First-principles data

LiF(110) with an Al(001) overlayer | r2SCAN+rVV10 | interface spacing: 2.34 angstrom
BeO(10−10) with a Ta(110) overlayer | r2SCAN+rVV10 | interface spacing: 2.34 angstrom
V(110) on Al2O3(11−20) (corundum structure) | r2SCAN+rVV10 | interface spacing: 1.51 angstrom
Sc(0001) on YF3(001) (β-YF3 structure) | r2SCAN+rVV10 | interface spacing: 1.67 angstrom
Mo(110) on MgGa2O4(001) (spinel structure) | r2SCAN+rVV10 | interface spacing: 1.83 angstrom
ZrO2-terminated BaZrO3(001) with a V(110) overlayer | r2SCAN+rVV10 | interface spacing: 1.29 angstrom
ScPO4(100) with a Cr(110) overlayer | r2SCAN+rVV10 | interface spacing: 1.84 angstrom
CaTiO3(100) with a Ta(110) overlayer | r2SCAN+rVV10 | interface spacing: 1.30 angstrom
tetragonal zirconia-structured ZrO2(001) with a Ni(111) overlayer | r2SCAN+rVV10 | interface spacing: 1.68 angstrom
corundum-structured Al2O3(0001) with a TiAl(101) overlayer | r2SCAN+rVV10 | interface spacing: 2.12 angstrom
YF3(111) with a Hf(0001) overlayer | r2SCAN+rVV10 | interface spacing: 1.42 angstrom
MgWO4(010) with a Mo(110) overlayer | r2SCAN+rVV10 | interface spacing: 1.94 angstrom
SrHfO3(001) with a Pt(001) overlayer | r2SCAN+rVV10 | interface spacing: 1.95 angstrom
β-gallia-structured Ga2O3(100) with a Mo(110) overlayer | r2SCAN+rVV10 | interface spacing: 1.43 angstrom
AlF3(11−20) with an Al(001) overlayer | r2SCAN+rVV10 | interface spacing: 3.00 angstrom
CuAlO2(01−12) with a Ru(0001) overlayer | r2SCAN+rVV10 | interface spacing: 2.07 angstrom
NaTaO3(010) with a Cr(110) overlayer | r2SCAN+rVV10 | interface spacing: 1.44 angstrom
SrMoO4(112) with a Ni(111) overlayer | r2SCAN+rVV10 | interface spacing: 1.33 angstrom
ZrSiO4(100) with a Pt(001) overlayer | r2SCAN+rVV10 | interface spacing: 1.88 angstrom
Ce(001) on YF3(010) (β-YF3 structure) | r2SCAN+rVV10 | interface spacing: 2.09 angstrom
Ni(001) on Ga2O3(010) (β-gallia structure) | r2SCAN+rVV10 | interface spacing: 1.64 angstrom
YPO4(100) with a TiN(001) overlayer | r2SCAN+rVV10 | interface spacing: 2.21 angstrom
baddeleyite-structured ZrO2(−111) with a Ta(110) overlayer | r2SCAN+rVV10 | interface spacing: 1.41 angstrom
Rh(111) on TiO2-ended SrTiO3(001) (cubic perovskite structure) | r2SCAN+rVV10 | interface spacing: 2.10 angstrom
baddeleyite-structured ZrO2(−111) with a Pd(111) overlayer | r2SCAN+rVV10 | interface spacing: 1.61 angstrom
La2O3(0001) with a Pt(001) overlayer | r2SCAN+rVV10 | interface spacing: 1.97 angstrom
MgAl2O4(001) with a Pt(001) overlayer | r2SCAN+rVV10 | interface spacing: 2.29 angstrom
Y2Si2O7(110) with an Ir(111) overlayer | r2SCAN+rVV10 | interface spacing: 2.20 angstrom
WO3(−101) with a Ni(001) overlayer | r2SCAN+rVV10 | interface spacing: 1.46 angstrom
BaO-terminated BaZrO3(001) with a Pd(001) overlayer | r2SCAN+rVV10 | interface spacing: 2.37 angstrom
Pt(111) on TiO2-ended SrTiO3(001) (cubic perovskite structure) | r2SCAN+rVV10 | interface spacing: 2.24 angstrom
Ta2O5(111) with an Ir(111) overlayer | r2SCAN+rVV10 | interface spacing: 1.93 angstrom